Simulation summary

crystal, symmetry, theory, result
PrCr2Si2C, P4/mmm, DFT-r2SCAN, rms displacement along one axis at 0 K (Pr) 0.032 Å; rms displacement along one axis at 0 K (Cr) 0.039 Å; rms displacement along one axis at 0 K (Si) 0.047 Å; rms displacement along one axis at 0 K (C) 0.055 Å
Sr2Sn(OH)8, P2_1/c, DFT-r2SCAN, rms displacement along one axis at 0 K (Sr) 0.042 Å; rms displacement along one axis at 0 K (Sn) 0.034 Å; rms displacement along one axis at 0 K (O) 0.065 Å; rms displacement along one axis at 0 K (H) 0.138 Å
grossular (Ca3Al2Si3O12), -, DFT-r2SCAN, rms displacement along one axis at 0 K (Ca) 0.044 Å; rms displacement along one axis at 0 K (Al) 0.043 Å; rms displacement along one axis at 0 K (Si) 0.038 Å; rms displacement along one axis at 0 K (O) 0.050 Å
Ta6Zn7, R-3m, DFT-r2SCAN, rms displacement along one axis at 0 K (Ta) 0.028 Å; rms displacement along one axis at 0 K (Zn) 0.039 Å